Computed values

Crystal; System; Functional; Remark; Molecular adsorption energy (negative if bound) [eV]
non-crystalline HfO2 with 6.7 surface OH groups per square nanometer; "bis(ethylcyclopentadienyl)ruthenium adsorbed on a full inhibitor layer of bis(dimethylamino)dimethylsilane (bound by SiMe2(NMe2)2 + H* → SiC4H12N* + C2H7N; 1.7 per nm²), less one molecule per cell,, supercell area of 1.19 nm²"; ωB97M-V//r2SCAN+rVV10; "not checked against measurements; one patch of a glass that a learned potential made"; -1.44